Calculated properties

crystal & symmetry & theory & result \\
\hline
Zn12ZrSi5O24 & P1 & r2SCANh & calculated lowest direct bandgap 4.36 eV; calculated E_g (with SOC) 4.36 eV; mass density 4.36 g cm⁻³; ΔE vs. competing phases 42 meV per atom \\
ordered Mg₀.₁₂₅Zn₀.₈₇₅O & P3m1, #156 & HSE06 & calculated energy band gap 2.82 eV \\